| formula | space group | functional | computed max. energy gap near E_F [eV] | computed E_LUMO − E_HOMO [eV] |
|---|---|---|---|---|
| Al4CO4 | No. 36 | HSE06 | 5.185 | 5.185 |